DFT results

With DFT-r2SCAN, we obtain for monoclinic Ga2In8AsP3Sb6 (space group Pm) an excess enthalpy over a mechanical mixture of R3m GaIn4As2Sb3 and R3m GaIn4P2Sb3 of 0.250 meV/atom.

With DFT-HSE06, we obtain for monoclinic GaIn4AsPSb3 (space group Pm) (remark: doubtful: it includes the strain energy of another functional's geometry) an excess enthalpy over a mechanical mixture of R3m GaIn4As2Sb3 and R3m GaIn4P2Sb3 of 0.212 meV/atom.